a mean-field microkinetic model on RPBE//rev-vdW-DF2 (worse than guessing on published processes) predicts that thermal ALD of Ru on Ru(101̄5) using Ru(DMPD)2 and NH₃ (doses: 10 Pa for 2 s then 100 Pa for 10 s, with 5 s purges, dmpd: 2,4-dimethylpentadienyl) (remark: this model missed its lab check; every site acts as a step edge in the model; the precursor already loosens a ligand as it lands; the model has no sink for the precursor's carbon, so any that stays limits growth; no growth of Ru, with solid C favoured; that may be false, as this functional puts deposition too far uphill) has a net Ru growth per cycle (100 °C) of 0.00 atoms/nm², a net Ru growth per cycle (200 °C) of 0.00 atoms/nm² and a net Ru growth per cycle (300 °C) of 0.00 atoms/nm².